Simulation summary

Ni3Ta in P63/mmc | PBEsol | energy of formation -0.4 eV/atom
GaInLa2O6 in R-3 | r²SCAN+D3(BJ) | energy of formation -2.9 eV/atom
V6Sn2O in Fm-3m | HSE06 | energy of formation -0.5 eV/atom
ZnAgGaPt in P4mm | HSE06 | energy of formation -0.2 eV/atom
Sn4Sr2SbAs3 in Cm | PBEsol | energy of formation -0.5 eV/atom
Ta2Nb3Ge in R-3m | PBEsol | energy of formation 0.0 eV/atom
CuRh2Si in Fm-3m | r²SCAN+rVV10 | energy of formation -0.6 eV/atom
RuMoTi in P4/nmm | PBEsol | energy of formation -0.2 eV/atom
Sn2Si8GeC in Cm | r²SCAN | energy of formation 0.2 eV/atom
TiZrRa2O6 in Fm-3m | PBEsol | energy of formation -3.2 eV/atom
Ti2RuB2 in P4/mbm | PBEsol | energy of formation -0.9 eV/atom
Rb2GeCl2Br4 in C2/m | PBEsol | energy of formation -1.3 eV/atom